Simulation summary

1. orthorhombic Mn2Fe2Co3Ni9 [Pmm2]: PBEsol D(E) averaged from about 0.4 eV below to about 0.4 eV above E_F 1.042 states/eV per atom, spin polarisation of the electronic states near the Fermi level -7.22 %, G_VRH 113.9 GPa, modulus of elasticity (Hill average) 289.8 GPa, largest local spin magnetic moment μ_spin 2.776 μB, Hill-averaged Poisson ratio 0.272